DFT results

When an O atom (bonded to 2 In and 1 Ga; 3.72 Å from the defect) at interstitial H (charge -1; as H on metal; nearest metals In at 1.8 Å, In at 1.9 Å, Zn at 2.6 Å, Ga at 2.8 Å and In at 3.4 Å) in amorphous InGaZnO4 of low density (5.24 g/cm³) is calculated with HSE06 on r²SCAN geometries (remark: such values missed their lab check; a learned potential made the glass; usually not the lowest form at this charge; includes a lasting rearrangement of the glass), the nuclear quadrupole coupling constant C_Q of ¹⁷O is 5.66 MHz. When an O atom (bonded to 2 Ga and 1 Zn; 2.82 Å from the defect) at an O vacancy holding one H (charge -1; as H on metal; the missing O was bonded to 3 Ga; nearest metals Ga at 1.8 Å, Ga at 2.4 Å, Ga at 2.5 Å, Ga at 2.6 Å and Zn at 3.0 Å) in amorphous Ga-Zn-O with Ga:Zn = 2:1 is calculated with HSE06 on r²SCAN geometries (remark: such values missed their lab check; a learned potential made the glass; metals trap two of the electrons, and in HSE06 such forms are almost never as stable as charge +1; the sign means little, as η is near 1), the nuclear quadrupole coupling constant C_Q of ¹⁷O is 4.47 MHz. We ran LAK on r²SCAN geometries on an O atom (bonded to 4 Ga; 2.92 Å from the defect) at an O vacancy holding two H (charge +2; as one H on metal and a hydroxyl; the missing O was bonded to 3 Ga; nearest metals Ga at 1.8 Å, Ga at 1.9 Å, Ga at 2.4 Å, Ga at 3.1 Å and Ga at 3.5 Å) in Ga2O3 in the amorphous phase (remark: such values missed their lab check; a learned potential made the glass) and found that its nuclear quadrupole coupling constant C_Q of ¹⁷O is 2.53 MHz. When an O atom (neighbours In at 2.06 Å (which has 5 O), In at 2.10 Å (5 O), In at 2.13 Å (5 O); 2.61 Å from the defect) at an O vacancy (charge 0; the missing O was bonded to 2 In and 2 Ga; nearest metals Ga at 1.5 Å, Ga at 1.7 Å, In at 2.3 Å, In at 2.4 Å and Ga at 3.4 Å) in non-crystalline In–Ga–Zn oxide with [In]:[Ga]:[Zn] = 4:1:1 is calculated with LAK on r²SCAN geometries (remark: such values missed their lab check; a learned potential made the glass; the structure isn't a minimum in HSE06), the nuclear quadrupole coupling constant C_Q of ¹⁷O is 4.15 MHz and the EFG asymmetry parameter η is 0.26. When an O atom (bonded to 4 In at 2.12 to 2.40 Å) in In2O3 in the amorphous phase (pristine structure from quench run 1) is calculated with DFT (r2SCAN) (remark: such values missed their lab check; a learned potential made the glass; the sign means little, as η is near 1), the nuclear quadrupole coupling constant C_Q of ¹⁷O is 1.96 MHz and the EFG asymmetry parameter η is 0.95. When an O atom (bonded to 1 In and 2 Ga; 3.24 Å from the defect) at interstitial H (charge -1; as H on metal; nearest metals Zn at 1.8 Å, In at 1.9 Å, Zn at 3.0 Å, Zn at 3.1 Å and In at 3.2 Å) in non-crystalline In–Ga–Zn oxide with [In]:[Ga]:[Zn] = 4:2:3 is calculated with HSE06 on r²SCAN geometries (remark: such values missed their lab check; a learned potential made the glass; usually not the lowest form at this charge), the nuclear quadrupole coupling constant C_Q of ¹⁷O is 5.28 MHz. When an O atom (bonded to 1 In and 2 Ga; 2.07 Å from the defect) at interstitial H (charge +1; as a hydroxyl; nearest metals In at 2.6 Å, In at 2.7 Å, Ga at 2.9 Å, In at 3.0 Å and Ga at 3.1 Å) in non-crystalline In–Ga–Zn oxide with [In]:[Ga]:[Zn] = 3:1:2 is calculated with DFT (r2SCAN) (remark: such values missed their lab check; a learned potential made the glass), the nuclear quadrupole coupling constant C_Q of ¹⁷O is 4.35 MHz and the EFG asymmetry parameter η is 0.20. We ran DFT (r2SCAN) on an O atom (bonded to 3 In and 1 Zn; 2.62 Å from the defect) at interstitial H (charge -1; as H on metal; nearest metals Zn at 1.7 Å, In at 1.8 Å, Zn at 2.5 Å, In at 2.8 Å and Zn at 3.3 Å) in amorphous In-Zn-O with In:Zn = 1:1 (remark: such values missed their lab check; a learned potential made the glass; usually not the lowest form at this charge) and found that its nuclear quadrupole coupling constant C_Q of ¹⁷O is 1.33 MHz and its EFG asymmetry parameter η is 0.23.